{"compound": "(11-20)-oriented MnIr3 surface", "space_group": "P-6m2", "system": "4.0 Å film", "method": "PBEsol+DMFT", "largest paramagnetic-state d-shell local moment at long times [μB]": 2.431, "max. instantaneous d moment [μB]": 2.950}
{"compound": "MgCd2Zn2Se5", "space_group": "R3m", "system": "(11-20) surface, 8.3 Å film", "method": "DFT (LDA)", "remark": "doubtful: it includes the strain energy of another functional's geometry", "surface formation energy [J m-2]": 0.44}
{"compound": "KAuBr6", "space_group": "P-1", "system": "neutral K vacancy, 32-atom cell, from the pure elements", "method": "PET-OMat-S (machine-learned potential)", "remark": "doubtful: it relaxed to a cell whose proportions differ from the given one's by over 8%", "formation enthalpy [eV]": 4.12}
{"compound": "MgCu5", "space_group": "P6/mmm", "system": "neutral vacant copper site (Va_Cu) (12-fold site), 36-atom cell", "method": "DFT-PBEsol", "DOS near E_F (about ±0.4 eV) [states/eV per atom]": 0.338}
{"compound": "La2Au4Ga3Sb", "space_group": "P-4m2", "system": "neutral vacant lanthanum site (Va_La), 30-atom cell", "method": "DFT-r2SCAN", "average outward breathing displacement of the defect's nearest neighbours [Å]": 0.001, "largest atomic shift in the host crystal [Å]": 0.151}
{"compound": "SnPt2Se6", "space_group": "P-31m", "system": "2D sheet, 1 layer", "method": "mBEEF", "remark": "doubtful: it includes the strain energy of another functional's geometry", "E_form [eV atom⁻¹]": -0.41}
{"compound": "Cs2Ag2CrTe4", "space_group": "C2/m", "method": "HSE12s", "V/N [Å³ per atom]": 33.0}
{"compound": "Cd3B2O6", "space_group": "P-1", "system": "neutral vacant cadmium site (Va_Cd) (site 3 of 3), 44-atom cell, from the pure elements", "method": "BEEF-vdW", "remark": "doubtful: it includes the strain energy of another functional's geometry", "formation enthalpy [eV]": 4.82}
{"compound": "(110)-oriented HfZr4Zn surface", "space_group": "P4/mmm", "system": "6.6 Å film", "method": "optB88-vdW", "computed band-gap energy [eV]": 0.00}
{"compound": "(110)-oriented Zr2Al3 surface", "space_group": "P4/m", "system": "14.0 Å film", "method": "r2SCAN+D3(BJ)", "DOS near E_F (about ±0.2 eV) [states/eV per atom]": 0.623}
{"compound": "(110)-oriented Ni2MoGe3 surface", "space_group": "Pmc21", "system": "9.8 Å film", "method": "BEEF-vdW", "remark": "doubtful: it includes the strain energy of another functional's geometry", "surface formation energy [J m-2]": 1.69}
{"compound": "(11-20)-oriented PdNiCuIn2 surface", "space_group": "P3m1", "system": "8.6 Å film", "method": "DFT-HSE06", "computed band-gap energy [eV]": 0.00}
{"compound": "CrTe2I", "space_group": "C2/m", "system": "2D sheet, 1 layer", "method": "rVV10", "energy of cleavage [J m-2]": 0.37}
{"compound": "Pt4Zn3Ga", "space_group": "I4/mmm", "method": "DFT-r2SCAN", "V/N [Å³ per atom]": 14.3}
{"compound": "Al2Ge2O7", "space_group": "C2/c", "method": "DFT (LDA)", "remark": "doubtful: it includes the strain energy of another functional's geometry", "E_form [eV atom⁻¹]": -2.59}
{"compound": "Sr4Cu4Sb3As", "space_group": "I4mm", "method": "DFT-PBEsol", "V/N [Å³ per atom]": 23.9}
{"compound": "PuTe", "space_group": "Fm-3m", "method": "DFT (LDA)", "DOS near E_F (about ±0.2 eV) [states/eV per atom]": 4.231, "average Fermi velocity [10⁵ m/s]": 0.665, "spin polarization P close to the Fermi level [%]": 93.68, "maximum local spin moment [μB]": 5.212}
{"compound": "(10-11)-oriented Y4Ru2Ag surface", "space_group": "R-3m", "system": "8.2 Å film", "method": "vdW-DF3-opt2", "electron work function [eV]": 2.77}
{"compound": "La2NiCuGe4", "space_group": "C2", "system": "gallium at the germanium position (Ga_Ge) (site 2 of 4), 1 in 16", "method": "DFT-PBEsol", "DOS near E_F (about ±0.4 eV) [states/eV per atom]": 0.374}
{"compound": "CdHg2SeO6", "space_group": "P-1", "system": "chlorine at the oxygen position (Cl_O) (site 1 of 6), 1 in 24", "method": "DFT-PBEsol", "total spin moment per cell [μB]": 1, "maximum local spin moment [μB]": 0.202}
{"compound": "(11-20)-oriented YTlSSe surface", "space_group": "P63mc", "system": "10.1 Å film", "method": "DFT-HSE06", "VBM depth below vacuum [eV]": 4.58}
{"compound": "CrPd9Au2", "space_group": "P4/mmm", "system": "zinc at the gold position (Zn_Au), 1 in 4", "method": "DFT-HSE06", "remark": "not the ground state; doubtful", "total spin moment per cell [μB]": 9.933}
{"compound": "MgCd2ZnSe4", "space_group": "Pm", "system": "neutral hydrogen in an interstitial position (H_i), 32-atom cell", "method": "DFT-PBEsol", "total spin moment per cell [μB]": 0.926, "maximum local spin moment [μB]": 0.130}
{"compound": "CdHgS2", "space_group": "R3m", "system": "Zn substituting for Hg, 1 in 7", "method": "DFT-HSE06", "computed width of the largest electronic gap close to E_F [eV]": 1.399, "computed HOMO-LUMO gap [eV]": 1.399}
{"compound": "Co4Ga3Al", "space_group": "P4/mmm", "system": "copper at the cobalt position (Cu_Co) (next to 4 Al and 4 Ga), 1 in 16", "method": "DFT-PBEsol", "DOS near E_F (about ±0.4 eV) [states/eV per atom]": 0.588, "spin polarization P close to the Fermi level [%]": 4.76, "maximum local spin moment [μB]": 0.264}
{"compound": "In3NPSb", "space_group": "Cm", "method": "DFT-r2SCAN", "a-axis length [Å]": 13.59, "unit-cell parameter b [Å]": 4.050, "lattice parameter c [Å]": 11.71}
{"compound": "InNiO3", "space_group": "R3c", "system": "cobalt at the nickel position (Co_Ni), 1 in 8", "method": "DFT-PBEsol", "remark": "doubtful: the moment doesn't fit the electron count, so bands are partly filled on this k-mesh", "total spin moment per cell [μB]": 6.731, "maximum local spin moment [μB]": 0.813}
{"compound": "(110)-oriented CuSn2 surface", "space_group": "Fm-3m", "system": "11.3 Å film", "method": "DFT-HSE06", "remark": "doubtful", "DOS near E_F (about ±0.2 eV) [states/eV per atom]": 0.425}
{"compound": "Zr2O", "system": "(010)-oriented film, about 8 Å thick, with Sn for the outermost Zr", "method": "DFT-PBEsol", "computed band-gap energy [eV]": 0.00}
{"compound": "Nb2Te3", "space_group": "P21/m", "method": "DFT-PBEsol", "V/N [Å³ per atom]": 23.5}
{"compound": "Hg4SSe2Te", "space_group": "I-42m", "system": "neutral selenium antisite on the sulfur site (Se_S), 32-atom cell, from the pure elements", "method": "DFT-r2SCAN", "formation enthalpy [eV]": -0.05}
{"compound": "(11-20)-oriented Sc2SiS surface", "space_group": "R-3m", "system": "7.4 Å film", "method": "DFT-PBEsol", "electron work function [eV]": 3.88}